Crystal, System, Method, Carbon-13 contact hyperfine coupling [MHz], Dipolar ¹³C hyperfine coupling constant T (A∥ = a_iso + 2T) [MHz], net spin within the atom's Voronoi cell [electrons], N_s↑ − N_s↓ in the atom's PAW sphere [electrons], Atomic p spin population ρ_p (PAW sphere) [electrons]
4H-SiC, "Cr atom occupying a Si lattice site (Cr_Si), 4H polytype, charge +1, spin 1/2, on the hexagonal site of Si, about C1 symmetry, nucleus: C with 1 Cr at 1.89 Å and 3 Si at 1.91 Å, 1.89 Å from the atom with the most spin", HSE06 hybrid DFT, -29.0, 3.46, -0.055, -0.005, -0.041